Relaxed structures from a DFT study of these cases:
- N on O's site with added F near the interface of amorphous Al2O3 on amorphous InGaZnO4
- N on O's site near the interface of amorphous Al2O3 on amorphous InGaZnO4

They can include metastable forms and reference structures, such as a clean host or a free molecule. Learned potentials proposed many of the starting structures, and made any amorphous part.

A periodic cell (Al52FGa20In20NO157Zn20, charge -2), relaxed in r2SCAN:
271
Lattice="11 0 0 0 11 0 0 0 25.6374" pbc="T T T"
O 7.603 9.483 0.244
Ga 8.315 3.746 0.319
O 0.305 9.917 0.253
In 2.59 3.943 0.5
Zn 6.904 0.241 0.642
Zn 3.615 0.527 0.701
O 5.747 7.179 0.676
Ga 5.714 5.289 1.098
O 8.989 5.325 1.091
In 3.608 7.511 1.079
O 1.414 7.709 1.128
In 9.44 9.092 1.092
O 5.875 3.221 1.186
In 10.973 6.134 1.171
O 3.857 5.388 1.311
O 3.103 2.202 1.63
O 9.098 2.652 1.599
O 3.385 9.764 1.563
Zn -0.001 2.873 1.652
O 0.434 0.958 1.752
Zn 1.515 9.637 1.838
O 5.709 0.298 2.217
O 0.947 4.449 2.179
O 9.702 7.511 2.537
Ga 5.846 2.084 2.579
O 8.875 10.532 2.572
O 6.423 5.529 2.88
Zn 8.479 5.784 2.962
Ga 10.45 0.285 3.147
O 4.375 7.688 3.082
Ga 2.895 2.003 3.428
In 4.389 9.875 3.435
Zn 8.898 2.815 3.524
O 0.476 9.694 3.498
O 1.14 6.682 3.685
O 7.217 1.977 3.796
O 4.644 2.651 3.897
Zn 5.035 4.671 4.022
Ga 1.368 4.828 3.973
Ga 10.82 7.936 3.959
O 2.975 0.316 4.088
O 9.349 4.517 4.24
Zn 2.964 7.078 4.281
In 6.114 7.327 4.286
In 7.58 10.923 4.316
O 1.665 2.952 4.354
O 6.182 9.399 4.359
O 10.119 1.456 4.5
O 3.231 5.137 4.569
O 7.993 6.88 5.009
Zn 1.706 10.145 5.006
O 3.066 8.803 5.111
O 6.205 4.156 5.545
Ga 5.681 2.368 5.559
Zn 0.113 2.827 5.655
O 10.722 8.064 5.747
O 8.903 10.129 5.73
O 0.833 4.834 5.859
O 6.598 0.873 5.996
In 8.312 4.957 5.968
O 5.086 6.757 6.062
In 2.767 3.989 6.382
O 4.096 2.285 6.58
Zn 0.321 6.464 6.721
In 8.753 8.213 6.658
O 0.975 10.676 6.714
In 3.965 8.246 6.931
In 9.924 0.463 6.955
Zn 2.754 0.857 7.085
O 9.692 2.591 7.062
O 1.467 2.482 7.182
O 4.185 10.343 7.3
Zn 5.649 5.337 7.361
O 9.453 6.231 7.368
O 1.823 7.565 7.555
O 6.996 8.721 7.726
In 6.394 10.771 7.718
O 7.442 4.437 7.795
Ga 0.881 9.165 7.813
O 3.971 4.466 8.032
O 8.373 0.36 8.393
O 10.153 8.907 8.416
In 8.049 2.565 8.528
O 6.008 1.902 8.627
Ga 4.318 2.68 8.627
In 0.252 3.062 8.83
Zn 8.562 5.515 9.025
O 4.201 8.274 9.03
O 3.304 1.084 9.076
O 10.884 0.97 9.161
O 5.881 6.067 9.216
Ga 3.875 10.154 9.221
O 1.942 9.681 9.309
Zn 2.222 7.547 9.553
In 6.301 8.101 9.631
O 9.465 3.856 9.656
O 5.702 10.334 9.774
Zn 1.582 0.494 9.939
Ga 9.941 7.95 10.028
O 1.645 3.901 10.067
O 8.281 7.093 10.162
Ga 4.606 5.266 10.271
O 0.41 6.923 10.314
In 9.373 0.207 10.401
O 4.412 3.397 10.438
Zn 6.072 1.256 10.487
O 7.98 1.758 10.558
O 3.17 6.418 10.727
O 9.748 9.357 11.236
Ga 2.83 3.022 11.449
O 1.935 1.418 11.519
In 0.991 5.337 11.586
In 9.062 3.006 11.779
O 3.426 9.362 11.797
O 5.389 5.888 11.922
Zn 7.431 6.369 11.95
Ga 4.224 7.469 11.947
O 5.932 8.399 11.964
O 5.677 0.995 12.248
O 10.919 3.594 12.321
O 10.048 0.952 12.369
Zn 5.074 10.249 12.424
O 8.172 4.726 12.472
O 2.603 4.458 12.574
Ga 0.817 1.208 12.924
F 3.775 2.328 13.113
Ga 9.787 8.965 13.06
O 8.317 7.791 13.204
Zn 4.279 4.775 13.342
Ga 2.296 9.09 13.284
O 0.516 8.285 13.417
O 3.261 7.382 13.487
Ga 5.708 2.189 13.636
O 7.792 2.257 13.64
O 0.286 5.652 13.626
Ga 6.701 8.379 13.84
O 1.498 10.735 13.81
Al 0 3.981 14.112
Al 7.731 4.113 14.081
O 6.25 10.103 14.132
N 5.83 3.986 14.159
O 0.685 2.308 14.367
O 9.506 10.066 14.512
Al 0.53 6.988 14.662
In 9.243 1.207 14.764
O 9.382 3.715 14.911
O 7.543 5.61 15.13
O 3.042 9.228 15.116
O 5.697 7.524 15.214
Al 3.611 7.488 15.315
O 5.334 1.449 15.384
O 4.019 5.701 15.38
Al 5.756 5.359 15.471
Al 1.86 10.455 15.556
O 1.899 6.776 15.704
O 10.134 7.324 15.679
Al 6.194 10.94 15.669
O 3.019 3.366 15.832
O 0.661 4.247 15.963
Al 9.753 9.076 15.988
Al 1.363 2.496 16.072
Al 2.426 5.043 16.054
O 7.837 0.383 16.225
Al 8.564 6.578 16.212
O 2.186 0.968 16.303
O 8.101 8.385 16.317
Al 4.598 2.776 16.377
O 0.403 9.73 16.369
O 10.497 1.893 16.603
Al 9.764 3.589 16.726
O 5.511 9.756 16.798
O 5.675 4.158 16.885
Al 6.428 8.165 16.916
O 8.033 2.905 17.294
O 9.012 5.19 17.271
O 3.951 7.685 17.301
O 6.856 6.422 17.435
Al 7.246 4.477 17.633
Al 7.884 1.227 17.781
O 2.459 5.226 17.836
Al 4.168 9.337 17.844
O 2.711 10.191 17.772
O 4.277 1.935 17.907
Al 2.626 1.067 18.13
O 1.541 2.596 18.062
Al 0.959 9.614 18.071
Al 2.716 6.885 18.318
O 10.349 3.555 18.54
O 6.476 0.572 18.645
Al 10.871 1.809 18.612
O 1.364 7.973 18.551
O 10.194 9.132 18.625
Al 1.161 4.307 18.692
O 6.71 8.532 18.723
O 9.283 0.872 18.803
O 0.831 0.226 18.853
O 0.156 5.772 19.015
Al 9.467 5.078 19.237
Al 7.241 6.859 19.19
Al 10.712 7.482 19.314
O 7.495 4.772 19.382
O 8.972 6.881 19.4
Al 5.105 1.557 19.453
O 4.544 9.38 19.647
Al 9.479 10.354 19.676
Al 6.376 10.014 19.766
O 3.324 0.939 19.901
O 3.462 6.755 19.93
O 1.936 4.23 20.362
O 5.963 6.428 20.369
O 0.454 1.948 20.462
O 5.984 2.834 20.453
O 7.982 10.181 20.509
Al 0.966 0.234 20.728
Al 4.845 7.798 20.728
Al 6.186 4.658 20.78
O 5.566 0.389 20.876
O 2.066 9.79 20.878
Al 3.752 10.519 20.931
O 9.777 4.722 20.973
O 0.112 7.533 21.049
Al 2.97 5.497 21.058
O 10.425 10.43 21.123
Al 1.329 3.004 21.492
O 6.186 8.802 21.497
O 4.4 4.612 21.652
Al 6.599 1.687 21.804
Al 0.062 5.807 21.809
Al 1.677 8.197 21.791
O 3.614 8.224 22.018
Al 7.598 9.624 22.133
O 1.831 6.289 22.15
O 8.273 2.349 22.252
O 7.205 4.872 22.316
Al 8.88 4.195 22.401
O 2.724 2.466 22.523
O 1.014 0.499 22.559
O 0.468 3.985 22.649
O 3.875 10.929 22.754
Al 4.166 3.4 22.92
Al 10.619 10.264 22.893
O 7.002 0.116 23.005
O 9.064 9.089 23.004
O 5.636 2.437 23.122
O 9.815 5.955 23.115
Al 2.493 0.864 23.326
O 0.782 8.884 23.299
Al 4.166 7.91 23.639
Al 6.6 5.764 23.727
O 5.045 6.441 23.651
Al 5.363 10.821 23.717
Al 9.299 7.478 23.776
Al 8.711 1.72 23.87
O 10.008 0.535 24.208
O 9.329 3.54 24.206
O 7.603 7.169 24.208
Al 0.117 3.937 24.335
O 5.38 9.127 24.271
O 4.084 3.5 24.691
O 2.847 8.044 24.766
O 2.183 0.537 24.99
Al 5.732 2.66 25.017
Al 1.065 8.4 25.025
O 6.716 4.603 25.104
O 5.201 0.829 25.176
O 7.513 1.952 25.178
O 1.015 5.15 25.22
O 10.281 7.678 25.246
Al 6.584 8.223 25.218
O 0.603 2.577 25.35
Al 0.474 0.746 25.521

A periodic cell (Al52FGa20In20NO157Zn20, charge -2), relaxed in r2SCAN:
271
Lattice="11 0 0 0 11 0 0 0 25.6374" pbc="T T T"
O 7.584 9.485 0.237
Ga 8.287 3.738 0.296
O 0.286 9.914 0.252
In 2.568 3.933 0.491
Zn 6.867 0.235 0.632
Zn 3.623 0.507 0.704
O 5.717 7.18 0.657
O 8.969 5.321 1.048
Ga 5.69 5.288 1.075
In 3.58 7.508 1.088
O 1.389 7.7 1.122
In 9.416 9.092 1.1
O 5.863 3.22 1.171
In 10.949 6.131 1.155
O 3.835 5.381 1.307
O 3.069 2.195 1.613
O 9.047 2.652 1.595
O 3.342 9.742 1.559
O 0.398 0.955 1.745
Zn 10.95 2.869 1.653
Zn 1.478 9.622 1.855
O 5.577 0.311 2.13
O 0.895 4.447 2.179
O 9.67 7.496 2.529
Ga 5.773 2.071 2.555
O 8.826 10.509 2.601
O 6.396 5.547 2.853
Zn 8.441 5.773 2.908
Ga 10.406 0.283 3.133
O 4.34 7.697 3.093
Ga 2.844 1.989 3.409
In 4.352 9.885 3.43
Zn 8.798 2.814 3.508
O 0.428 9.687 3.508
O 1.116 6.694 3.694
O 7.122 1.932 3.809
O 4.587 2.647 3.875
Zn 4.981 4.679 3.977
Ga 1.306 4.835 3.969
Ga 10.771 7.921 3.969
O 2.905 0.298 4.066
O 9.27 4.522 4.207
O 1.627 2.945 4.348
Zn 2.94 7.085 4.325
In 6.101 7.357 4.253
O 6.167 9.442 4.33
O 10.034 1.486 4.437
In 7.607 10.93 4.436
O 3.178 5.135 4.542
O 7.959 6.928 5.022
Zn 1.654 10.124 5.023
O 3.051 8.817 5.149
Ga 5.694 2.354 5.511
O 6.156 4.161 5.477
Zn 0.046 2.75 5.628
O 0.755 4.798 5.848
O 10.677 8.03 5.756
O 8.938 10.138 5.816
In 8.264 4.995 5.938
O 5.061 6.777 6.016
O 6.631 0.908 6.101
In 2.718 3.921 6.298
O 4.082 2.211 6.526
Zn 0.256 6.429 6.731
In 8.714 8.215 6.703
O 0.961 10.631 6.762
In 4.009 8.271 6.946
Zn 2.713 0.804 7.103
O 1.428 2.435 7.143
O 9.672 2.509 7.108
In 9.914 0.385 7.16
Zn 5.591 5.319 7.282
O 9.372 6.236 7.399
O 4.18 10.346 7.386
O 1.799 7.505 7.566
O 7.384 4.389 7.708
O 6.953 8.8 7.758
O 3.942 4.426 7.91
Ga 0.9 9.11 7.861
In 6.334 10.859 7.884
O 10.154 8.896 8.444
O 8.334 0.365 8.547
Ga 4.289 2.651 8.491
In 7.982 2.579 8.597
O 5.968 1.895 8.713
In 0.173 3.067 8.731
Zn 8.317 5.522 9.031
O 4.139 8.235 9.049
O 3.231 1.129 9.07
O 5.896 6.159 9.103
O 10.837 0.999 9.275
O 1.909 9.689 9.345
Ga 3.807 10.118 9.303
Zn 2.297 7.355 9.505
O 9.434 3.889 9.6
In 6.284 8.156 9.652
O 5.594 10.302 9.926
Zn 1.544 0.487 9.971
O 1.548 3.956 9.971
Ga 9.97 7.931 10.058
O 8.283 7.114 10.2
O 4.346 3.391 10.338
Ga 4.918 5.203 10.329
F 6.781 4.043 10.436
O 0.468 6.93 10.365
In 9.319 0.228 10.547
O 7.954 1.759 10.725
Zn 5.983 2.068 10.743
O 3.26 6.287 10.762
Ga 2.696 3.042 11.136
O 9.784 9.353 11.273
O 2.041 1.397 11.562
In 1.134 5.369 11.637
In 9.096 3.195 11.652
O 3.427 9.368 11.752
Ga 4.228 7.498 11.918
O 5.484 5.96 11.966
Zn 7.516 6.393 11.999
O 5.918 8.472 11.961
Zn 5.164 10.403 12.092
O 5.21 1.317 12.304
O 10.97 3.619 12.3
O 10.082 0.971 12.49
O 2.703 4.185 12.562
O 8.374 4.839 12.61
Ga 0.869 1.229 12.943
Ga 9.814 8.949 13.092
O 8.3 7.836 13.233
Zn 4.333 4.752 13.269
Ga 2.336 9.113 13.265
O 0.549 8.284 13.435
O 3.262 7.373 13.459
O 7.808 2.249 13.694
O 0.495 5.626 13.665
Ga 5.91 2.16 13.764
Ga 6.665 8.486 13.783
O 1.546 10.749 13.822
O 6.307 10.248 14.036
Al 0.052 3.977 14.106
N 5.867 3.989 14.107
Al 7.806 4.123 14.107
O 0.788 2.351 14.365
O 9.538 10.04 14.548
In 9.306 1.171 14.739
Al 0.597 7.001 14.687
O 9.441 3.712 14.91
O 3.091 9.229 15.095
O 7.548 5.583 15.167
O 5.715 7.59 15.175
O 4.051 5.702 15.336
Al 3.663 7.498 15.291
O 5.345 1.455 15.431
Al 5.769 5.321 15.454
Al 1.91 10.445 15.568
O 1.954 6.799 15.746
O 10.162 7.298 15.664
Al 6.226 10.937 15.65
O 3.053 3.369 15.817
O 0.692 4.253 16.006
Al 9.792 9.053 16.018
Al 1.391 2.499 16.087
Al 2.458 5.051 16.054
O 7.859 0.39 16.21
Al 8.585 6.575 16.218
O 2.221 0.97 16.306
O 8.141 8.369 16.35
Al 4.594 2.767 16.424
O 0.452 9.705 16.364
O 10.53 1.884 16.581
Al 9.796 3.583 16.724
O 5.54 9.76 16.769
O 5.688 4.139 16.868
Al 6.447 8.16 16.898
O 8.052 2.903 17.277
O 9.029 5.184 17.27
O 4.004 7.681 17.295
O 6.855 6.415 17.428
Al 7.264 4.477 17.618
Al 7.896 1.225 17.769
O 2.506 5.217 17.838
Al 4.207 9.336 17.835
O 2.741 10.178 17.754
O 4.275 1.935 17.936
Al 2.63 1.052 18.145
O 1.56 2.591 18.062
Al 0.993 9.603 18.069
Al 2.749 6.886 18.299
O 10.36 3.541 18.536
O 1.389 7.963 18.549
O 6.487 0.571 18.638
Al 10.886 1.801 18.61
O 10.214 9.125 18.599
Al 1.176 4.309 18.671
O 6.712 8.532 18.71
O 0.859 0.221 18.839
O 9.301 0.858 18.783
O 0.162 5.767 18.977
Al 9.476 5.074 19.225
Al 7.247 6.858 19.179
Al 10.728 7.471 19.299
O 7.501 4.767 19.369
O 8.981 6.879 19.384
Al 5.114 1.546 19.466
O 4.554 9.379 19.641
Al 9.488 10.34 19.659
Al 6.385 10.009 19.762
O 3.324 0.921 19.911
O 3.475 6.755 19.924
O 5.991 2.832 20.444
O 1.928 4.233 20.353
O 5.974 6.426 20.362
O 0.459 1.937 20.453
O 7.994 10.173 20.497
Al 0.977 0.226 20.723
Al 4.853 7.792 20.727
Al 6.19 4.655 20.768
O 5.578 0.385 20.874
O 2.063 9.774 20.862
Al 3.749 10.496 20.932
O 9.785 4.723 20.961
Al 2.971 5.496 21.044
O 0.119 7.519 21.034
O 10.434 10.418 21.106
Al 1.325 3.004 21.483
O 6.193 8.803 21.486
O 4.399 4.606 21.633
Al 6.603 1.69 21.799
Al 0.066 5.803 21.811
Al 1.676 8.19 21.785
O 3.618 8.235 22.009
O 1.838 6.286 22.145
Al 7.604 9.625 22.124
O 8.276 2.345 22.236
O 7.208 4.871 22.303
Al 8.882 4.193 22.389
O 1.018 0.488 22.55
O 2.717 2.464 22.513
O 0.462 3.981 22.643
O 3.87 10.927 22.741
Al 4.158 3.402 22.908
Al 10.62 10.259 22.882
O 7.006 0.116 22.997
O 9.065 9.085 22.992
O 5.632 2.445 23.105
O 9.812 5.955 23.107
Al 2.491 0.863 23.325
O 0.777 8.877 23.291
O 5.037 6.44 23.622
Al 4.154 7.905 23.636
Al 6.592 5.763 23.709
Al 5.36 10.816 23.697
Al 9.289 7.475 23.771
Al 8.701 1.71 23.857
O 10.004 0.531 24.191
O 9.318 3.536 24.191
O 7.59 7.169 24.199
Al 0.103 3.93 24.33
O 5.37 9.126 24.256
O 4.069 3.502 24.677
O 2.833 8.034 24.761
O 2.176 0.536 24.988
Al 5.717 2.659 24.999
Al 1.051 8.399 25.023
O 5.184 0.833 25.14
O 6.693 4.601 25.084
O 7.498 1.949 25.159
O 1.002 5.144 25.212
O 10.263 7.681 25.242
Al 6.569 8.222 25.209
O 0.581 2.573 25.35
Al 0.467 0.741 25.519

A periodic cell (Al52FGa20In20NO157Zn20, charge +3, net moment 1 μB), relaxed in r2SCAN:
271
Lattice="11 0 0 0 11 0 0 0 25.6374" pbc="T T T"
O 7.559 9.489 0.232
Ga 8.314 3.754 0.283
O 0.277 9.918 0.254
In 2.603 3.917 0.533
Zn 6.952 0.264 0.706
Zn 3.56 0.492 0.687
O 5.69 7.198 0.677
In 9.402 9.092 1.02
Ga 5.707 5.306 1.063
O 9.013 5.288 1.143
In 3.578 7.503 1.122
O 5.82 3.235 1.163
In 10.972 6.132 1.172
O 1.398 7.713 1.168
O 3.855 5.361 1.405
O 9.099 2.628 1.558
Zn 10.988 2.897 1.635
O 3.139 2.14 1.746
O 3.294 9.861 1.735
O 0.442 0.976 1.766
Zn 1.424 9.631 1.856
O 0.972 4.431 2.235
O 5.767 0.277 2.382
O 8.752 10.626 2.426
Ga 5.591 2.11 2.527
O 9.629 7.547 2.511
O 6.408 5.581 2.862
Zn 8.431 5.875 2.931
Ga 10.318 0.341 3.051
O 4.291 7.723 3.138
Zn 8.678 2.934 3.37
Ga 2.773 1.997 3.528
O 0.328 9.74 3.491
In 4.246 9.899 3.592
O 7.015 2.172 3.757
O 1.019 6.714 3.757
O 4.508 2.739 3.934
Zn 4.921 4.75 3.865
Ga 1.39 4.886 3.994
Ga 10.673 7.97 3.965
In 7.358 10.961 4.073
O 9.336 4.471 4.328
Zn 2.846 7.146 4.281
In 6.059 7.374 4.289
O 9.975 1.515 4.428
O 2.909 0.418 4.513
O 1.609 2.981 4.541
O 3.194 5.218 4.612
O 6.014 9.44 4.553
O 8.009 6.966 4.912
Zn 1.45 9.999 5.059
O 2.954 8.822 5.223
Zn 10.695 3.265 5.325
Ga 5.803 2.505 5.396
O 6.17 4.328 5.488
O 8.721 10.117 5.505
O 10.706 8.196 5.773
O 6.618 0.958 5.87
O 0.811 4.88 5.956
In 8.195 5.112 5.952
O 5.246 6.926 6.197
In 9.796 0.621 6.433
In 2.708 3.942 6.369
Zn 2.916 0.785 6.554
O 4.306 2.446 6.627
In 8.684 8.303 6.58
Zn 0.33 6.567 6.726
O 0.842 10.805 6.727
O 9.888 2.694 7.033
In 3.829 8.153 7.02
Zn 5.543 5.261 7.212
O 9.415 6.357 7.329
O 4.192 10.36 7.445
In 6.403 10.782 7.49
O 1.701 7.703 7.688
O 2.123 2.364 7.759
O 7.346 4.562 7.843
O 3.689 5.154 7.812
O 7.073 8.842 7.895
Ga 0.82 9.361 7.9
O 8.416 0.557 8.075
Ga 4.141 2.216 8.531
In 7.942 2.632 8.545
O 10.086 9.186 8.593
O 5.978 1.661 8.667
In 0.254 3.05 8.666
Zn 8.766 5.525 8.954
O 4.207 8.16 9.145
Ga 3.92 10.045 9.341
O 1.941 9.71 9.406
Ga 3.141 4.93 9.539
O 10.964 1.208 9.572
O 1.319 4.574 9.608
O 3.595 0.847 9.723
O 9.417 3.821 9.659
Zn 2.079 7.673 9.701
In 6.326 8.086 9.719
O 5.749 5.859 9.795
In 9.363 0.012 9.889
Zn 1.645 0.545 10.041
O 3.947 3.356 10.028
O 8.305 7.127 10.104
Ga 9.88 8.114 10.12
O 5.677 10.074 10.291
Zn 6.246 0.972 10.49
O 0.325 7.123 10.49
O 8.071 1.533 10.582
O 6.525 4.03 10.591
N 6.424 5.233 10.713
O 2.992 6.272 10.848
O 9.723 9.532 11.331
Ga 3.619 2.234 11.497
In 0.628 5.342 11.464
O 2.009 1.439 11.699
In 9.101 2.912 11.746
Zn 7.84 6.447 11.949
Ga 4.051 7.383 11.924
O 3.368 9.169 11.927
O 5.885 7.752 12.023
O 5.134 1.189 12.079
O 0.011 3.561 12.279
Zn 5.03 10.218 12.279
O 8.599 4.833 12.523
O 9.977 1.185 12.909
O 4.116 3.323 12.947
Ga 0.835 1.345 13.065
O 8.341 7.918 13.179
Ga 9.801 9.108 13.151
Ga 2.142 9.25 13.307
O 0.536 8.28 13.407
Ga 5.614 2.334 13.516
O 3.491 6.855 13.546
O 7.408 2.644 13.592
O 0.657 5.587 13.598
Ga 6.649 8.336 13.747
Zn 3.816 4.965 13.768
F 5.94 4.859 13.925
O 6.17 10.121 13.899
O 1.508 10.839 13.948
Al 0.126 3.984 14.125
Al 7.986 4.288 14.07
O 1.131 2.569 14.345
Al 0.635 6.975 14.654
O 9.57 10.017 14.704
In 9.318 1.16 14.902
O 9.495 3.615 14.863
O 3.1 9.141 14.941
O 7.728 5.698 15.098
O 5.249 1.542 15.19
O 5.781 7.577 15.222
Al 3.677 7.463 15.387
Al 6.119 10.987 15.487
O 4.162 5.708 15.65
Al 5.952 5.697 15.689
O 1.985 6.768 15.715
O 10.259 7.271 15.689
Al 2.059 10.445 15.691
O 3.105 3.478 15.845
O 7.721 0.459 16.101
Al 1.475 2.536 16.111
O 0.677 4.295 16.073
Al 2.453 5.093 16.234
Al 9.921 9.018 16.171
O 2.368 1.037 16.293
Al 8.71 6.579 16.266
Al 4.628 2.779 16.397
O 8.243 8.341 16.42
O 0.588 9.669 16.374
O 10.64 1.872 16.521
O 5.926 4.035 16.542
Al 9.894 3.564 16.743
O 5.548 9.794 16.676
Al 6.549 8.257 16.905
O 9.014 5.117 17.246
O 8.167 2.795 17.289
O 6.756 6.391 17.32
O 3.975 7.722 17.313
Al 7.337 4.314 17.596
O 2.813 10.175 17.624
Al 7.89 1.135 17.762
O 4.386 1.977 17.915
Al 4.292 9.354 17.87
O 2.519 5.25 17.966
Al 2.705 1.086 18.148
O 1.611 2.609 18.063
Al 1.072 9.592 18.088
Al 2.799 6.918 18.413
O 10.387 3.503 18.549
O 10.225 9.099 18.48
O 6.502 0.502 18.643
Al 10.932 1.769 18.633
O 1.422 7.968 18.607
O 9.356 0.76 18.683
Al 1.174 4.306 18.743
O 6.689 8.509 18.686
O 0.95 0.213 18.82
O 0.134 5.757 18.925
Al 7.203 6.792 19.136
Al 9.472 5.059 19.227
O 7.466 4.756 19.31
O 8.952 6.867 19.277
Al 10.728 7.449 19.281
Al 5.173 1.527 19.483
Al 9.503 10.275 19.631
O 4.568 9.369 19.66
Al 6.4 9.967 19.825
O 3.41 0.905 19.86
O 3.498 6.752 20.011
O 0.48 1.913 20.439
O 1.895 4.244 20.412
O 5.98 6.406 20.367
O 6.027 2.817 20.464
O 8.028 10.142 20.502
Al 0.994 0.202 20.725
Al 6.179 4.637 20.803
Al 4.87 7.773 20.794
O 5.616 0.37 20.897
O 2.103 9.784 20.859
O 9.772 4.739 20.954
O 0.119 7.502 21.013
Al 3.79 10.502 20.96
Al 2.97 5.482 21.116
O 10.473 10.357 21.062
Al 1.298 2.983 21.518
O 6.224 8.798 21.477
O 4.405 4.579 21.666
Al 6.626 1.68 21.836
Al 0.065 5.802 21.826
Al 1.687 8.191 21.79
O 3.626 8.258 22.045
O 1.829 6.297 22.188
Al 7.624 9.626 22.151
O 8.291 2.352 22.266
O 7.212 4.861 22.317
Al 8.902 4.201 22.412
O 1.007 0.487 22.54
O 2.702 2.456 22.528
O 0.419 3.968 22.656
O 3.894 10.953 22.766
Al 4.153 3.37 22.936
Al 10.627 10.246 22.871
O 7.027 0.115 23.029
O 9.09 9.085 23.004
O 5.62 2.397 23.145
O 9.802 5.942 23.113
Al 2.483 0.849 23.323
O 0.796 8.877 23.291
O 5.044 6.455 23.634
Al 6.6 5.772 23.715
Al 4.151 7.92 23.671
Al 9.294 7.467 23.775
Al 5.376 10.841 23.752
Al 8.706 1.706 23.882
O 10.019 0.536 24.204
O 9.336 3.539 24.235
O 7.596 7.178 24.216
O 5.365 9.139 24.265
Al 0.124 3.934 24.356
O 4.066 3.476 24.709
O 2.848 8.068 24.821
O 2.164 0.517 24.985
Al 5.718 2.634 25.027
Al 1.058 8.401 25.025
O 6.723 4.632 25.117
O 7.5 1.958 25.187
O 10.291 7.659 25.239
Al 6.552 8.226 25.211
O 5.202 0.806 25.256
O 1.028 5.136 25.256
O 0.634 2.579 25.371
Al 0.457 0.745 25.509
